Computed values

GaRhTi2 (space group #123); r²SCAN; log moment slope with log volume 1.87; hydrostatic bulk modulus 152 GPa
alpha-P4S5; r²SCAN+rVV10; electron density of states mass 1.8 m_e; effective density of conduction states at 300 K 6.1e+19 per cm³; distance to the next conduction band 0.02 eV; hole mass 3.7 m_e; hole density of states mass 4.7 m_e; effective density of valence states at 300 K 2.6e+20 per cm³
La4CaSe5 (space group #87); r²SCAN+rVV10; electrons per atom (filled shells, La 5d) 2.2; electrons per atom (filled shells, La 4f) 0.2; band centre from the Fermi level (filled shells, La 4f) -2.47 eV; electrons per atom (filled shells, Se 4p) 4.6; band centre from the Fermi level (filled shells, Se 4p) -4.42 eV
Cs2UO2(P2O7) (space group Pmmn); r²SCAN; electrons per atom (filled shells, Cs 5p) 6.0; band centre from the valence band top (filled shells, Cs 5p) -5.74 eV; electrons per atom (filled shells, U 6d) 1.7; band centre from the valence band top (filled shells, U 6d) -3.45 eV; electrons per atom (filled shells, U 5f) 2.6; band centre from the valence band top (filled shells, U 5f) -1.72 eV